Computed values

TmLu3Al8 (space group R3m); DFT (r2SCAN); average volume per atom 19.1 Å³ per atom
Mg4MnTe5 (space group I-4); r²SCAN+rVV10 (remark: the magnetic order is undecided); largest atomic magnetic moment 4.42 μB; magnetisation μ_0M 0.18 T; energy gain of the FM state over the most stable alternative spin configuration -1 meV per magnetic atom